DFT results

Calculations on the Ga–N complex (Ga_Zn–N_O) in B4 ZnO (charge +1, spin 1/2, about Cs symmetry, nucleus: Zn with 3 O at 1.93 to 1.94 Å and 1 N at 2.15 Å, 2.15 Å from the atom with the most spin) with PBEsol on HSE06 geometries yield an eQV_zz/h (⁶⁷Zn) of 27.2 MHz and an integrated spin magnetization in the atom's Voronoi volume of 0.052 electrons.